Calculated properties

We ran optB88-vdW//rev-vdW-DF2 on the reaction 4 Al(CH3CH(CH2)CH3)3(g) + Cu(acac)2(g) → CuAl2(s) + 2 Al(CH3CH(CH2)CH3)2(acac)(g) + 4 CH3CH(CH3)CH3(g) + 4 CH3C(CH2)CH3(g) (acac: acetylacetonate) (remark: this method missed its lab check, putting depositions too far uphill) and found that its electronic reaction energy is -5.39 eV, its reaction free energy with each gas at 1 bar (200 °C) is -8.95 eV, its reaction free energy with each gas at 1 bar (300 °C) is -9.66 eV and its reaction free energy with each gas at 1 bar (400 °C) is -10.35 eV.
We ran HISS on a B_Si-Si_N pair in β-Si3N4 (P6_3/m) (on the N site with 3 Si neighbours at a mean 1.73 Å, net spin 1 μB at charge +1 and 0 μB at charge 0) (remark: the same atoms are lower as another defect; from an extrapolated curve; such barriers missed their lab check, and real ones can be far lower) and found that its classical capture barrier from the configuration-coordinate curves (hole capture at charge 0) is 0.37 eV.
We ran r²SCAN on a Re_In center in bixbyite In2O3 (charge +4, on the In site with 6 O at 2.13 to 2.23 Å, atom: O with 1 Re at 1.83 Å and 3 In at 2.38 to 2.49 Å, 1.8 Å from the defect) and found that its Bader charge of O (ground state) is -1.04 e and its change in the Bader charge of O (from the perfect crystal) is 0.25 e.
When polar o-HfO2 with 6.25% of the cations replaced by Ti ((001) film at +1% biaxial strain, one quasi-random Hf30Ti2O64 cell, lowest unconstrained path found for polarization reversal in 32 formula units) is calculated with r2SCAN+rVV10 (remark: not checked against measurements; the path passes a structure below both polar states; the saddle is unconfirmed), the switching barrier is 22.3 meV per formula unit.
We ran r2SCAN+rVV10 on polar orthorhombic ZrO2 (space group Pca2_1) with 3.12% of the cations replaced by Mg and 3.12% by W (stress-free, one quasi-random Zr30MgWO64 cell, uniform polarization reversal through the tetragonal structure) and found that its mean travel of the anions relative to the cations is 0.564 Å and its effective charge of an anion over its travel is -1.98 e.
We ran binary-encounter-Bethe (BEB) theory on G0W0 levels//ωB97X-D3(BJ) on gaseous NtBu (name: tert-butylnitrene) (remark: not checked against measurements) and found that its electron-impact ionization rate coefficient (Maxwellian electrons, kT = 2 eV) is 1.7e-16 m³/s, its electron-impact ionization rate coefficient (Maxwellian electrons, kT = 3 eV) is 1.8e-15 m³/s, its electron-impact ionization rate coefficient (Maxwellian electrons, kT = 5 eV) is 1.4e-14 m³/s and its electron-impact ionization rate coefficient (Maxwellian electrons, kT = 10 eV) is 8.2e-14 m³/s.
We ran r²SCAN on interstitially incorporated Sb in amorphous Ru37Ta37N26 (relaxed from the largest voids, mean over sites) (remark: this method missed its lab check; a learned potential made the glass; single hops understate the barrier to diffusion) and found that its barrier of the easiest single hop is 2.98 eV and its solution energy at the easiest hop's saddle (against bulk Sb) is 3.92 eV.
We ran LAK on r2SCAN geometries on an O atom (neighbours Ga at 1.84 Å (which has 4 O), Ga at 1.86 Å (4 O), In at 2.14 Å (5 O); 2.4 Å from the defect) at interstitial H (charge -1; as H on metal; nearest metals Ga at 1.9 Å, In at 1.9 Å, Ga at 3.0 Å, Ga at 3.2 Å and Ga at 3.3 Å) in a-In–Ga–Zn–O with cation ratio In:Ga:Zn = 2:3:1 (remark: such values missed their lab check; a learned potential made the glass; usually not the lowest form at this charge) and found that its quadrupole coupling C_Q of ¹⁷O is 5.24 MHz and its field-gradient asymmetry η is 0.43.
When the reaction HI* → H* + I* on Ni-terminated δ-Ni2Si(100) (axes b < a < c) precovered with 6.7 I per nm² (1.05 nm² cell) is calculated with optB88-vdW//rev-vdW-DF2 (remark: the same calculation in rev-vdW-DF2 missed its lab check on clean surfaces' barriers; the barrier may be too high, as the path starts above the reactants' lowest state; the saddle is mainly another motion than the bond's breaking), the activation barrier from the adsorbed reactant is 0.36 eV and the reverse activation barrier from the separately adsorbed products is 0.89 eV.
We ran r²SCAN on Zn2SnO4 (P4122) with W on 25% of the Sn sites (3.1×10²¹ cm⁻³) (periodic array of neutral dopants, at the undoped r2SCAN lattice, no spin-orbit coupling) (remark: not checked against measurements; dopant states pin the Fermi level, so the carrier count is an estimate) and found that its share of the conduction band edge on W is 10 % and its spin splitting of the conduction band edge (minority minus majority) is 0.115 eV.
We ran r²SCAN on Sc on Hf's site in HfSiO4 (I41/amd) (charge -1, atom: O with 1 Si at 1.61 Å, 1 Sc at 2.13 Å and 1 Hf at 2.21 Å, 2.1 Å from the defect) and found that its Bader charge of O (ground state) is -1.49 e and its change in the Bader charge of O (from the perfect crystal) is -0.01 e.
We ran HISS + one-dimensional multiphonon theory with HSE06 coupling on a Sc_Hf-V_O pair in ordered Hf0.5Zr0.5O2 (Pc) (on the O site with 2 Hf + 1 Zr neighbours at a mean 2.11 Å, net spin 0 μB at charge +1 and 1 μB at charge 0) (remark: near or past the s-wave limit, so it only shows fast capture; such values missed their lab check badly, and real capture can be far faster) and found that its direct multiphonon capture cross-section at 300 K (electron capture at charge +1) is 2.5e-14 cm².
When a S_N-Si_Al pair in wurtzite AlN (P6_3mc) (charge 0) is calculated with r²SCAN, the Bader charge of N (mean over 3 atoms 2.1 Å from the defect's centre) is -2.37 e, the Bader charge of Al (mean over 4 atoms 2.9 Å from the defect's centre) is 2.38 e, the Bader charge of N (one atom 3.0 Å from the defect's centre) is -2.39 e, the Bader charge of Al (mean over 3 atoms 3.4 Å from the defect's centre) is 2.40 e, the Bader charge of Al (one atom 3.5 Å from the defect's centre) is 2.39 e and the Bader charge of N (mean over 3 atoms 4.2 Å from the defect's centre) is -2.39 e.
When a surface Ru atom (bonded to 6 Al and 4 Ru, and to Ru of the adsorbate; 0.1 Å above the adsorbate-free surface's top heavy atom; Ru-Al 2.56 to 2.66 Å, Ru-Ru 2.97 to 3.07 Å, Ru-adsorbate Ru 2.35 Å) beside intact adsorbed (benzene)(1,3-cyclohexadiene)ruthenium on pristine RuAl (110) facet (coverage 1.00 per nm²) is calculated with RPBE ΔSCF on r2SCAN+rVV10 geometries (remark: its lab check passed, but had no case like this; partly dissociated, with a bond stretched by over 18%; at best metastable, as a reacted form is lower), the core-level Ru 3d5/2 binding-energy shift (relative to the substrate's own line) is 0.38 eV.
We ran B2GP-PLYP-D3(BJ)//ωB97X-D3(BJ) on the gas-phase dissociation PH(NEt2)2 → PH(NEt2) + NEt2 (remark: not checked against measurements) and found that its bond dissociation energy at 0 K is 2.76 eV.
When a surface In atom (bonded to 5 O; 3.8 Å below the adsorbate-free surface's top heavy atom) beside the adsorbed product of the step O-H* + O-AlMeCl* → (O)2AlCl* + CH4 (earlier: AlMe2Cl monomer binds at O-H and loses Me as CH4) on amorphous InGaZnO4 with 6.9 OH per nm² (coverage 0.86 per nm²) is calculated with r2SCAN ΔSCF on r2SCAN+rVV10 geometries (remark: its lab check passed, but had no case like this; one small patch, and a learned potential made the glass; the surface is metastable, as it has a lower form; its calibration, in a metal, may not carry over; the product may have lower forms), the core-level In 3d5/2 binding energy (from the vacuum level of the adsorbate-free surface, calibrated to one measured line) is 449.20 eV.